MgSc₃In₂, thin (110)-oriented layer, about 8 Å thick, with thallium in place of the outermost indium by GGA-PBEsol => mean distance to the nearest neighbour 2.997 Å, height between the outermost atoms 5.503 Å, distance from a replaced site to the nearest atom of the rest of the film 2.982 Å
hexagonal ZrFe₆Ge₆ [P6/mmm, no. 191], (101̄1) face, film thickness 11.3 Å by GGA-PBEsol (remark: not the ground state) => mean distance to the nearest neighbour 2.449 Å, distance between the film's outermost nuclei 10.28 Å, shortest distance between two atoms 2.327 Å
rhombohedral CrI₃ (chromic iodide) [R3̄, no. 148], 2D sheet, 2 ML by rVV10 => mean distance to the nearest neighbour 2.756 Å, height between the outermost atoms 9.790 Å, mean spacing of the layers 6.618 Å
CaNi2Ga2 [P4/nmm], (100) surface, 8.2 Å film by r²SCAN => mean distance to the nearest neighbour 2.446 Å, distance between the film's outermost nuclei 6.336 Å, shortest distance between two atoms 2.284 Å